Calculated properties

PBEsol ΔSCF on r2SCAN+rVV10 geometries predicts that a surface O atom (bonded to 2 Ta, and to Hf of the adsorbate; 1.9 Å below the adsorbate-free surface's top heavy atom) beside reacted Hf(NMe2)4 (turned into C8H26HfN4 (with H2 from the slab, on O)) on non-crystalline Ta2O5 carrying 4.7 OH per nm² of surface (coverage 0.79 per nm²) (remark: its lab check passed, but had no case like this; one small patch, and a learned potential made the glass; the surface is metastable, as it has a lower form; other products may be lower) has a binding energy E_b of the oxygen 1s level with respect to the vacuum level of the surface without adsorbates (calibrated to one measured line) of 535.30 eV and an O 1s relative binding energy (substrate line set to zero) of -0.05 eV.

r2SCAN+rVV10 gives polar orthorhombic (Pca21) HfO2 (clamped to the polar phase's (101) plane at +3% biaxial strain, in its own lowest orientation) an effective coordination of Hf atoms of 6.6, a mean bond length at Hf sites of 2.144 angstrom, an effective coordination of O atoms of 3.4 and a mean bond length at O sites of 2.145 angstrom.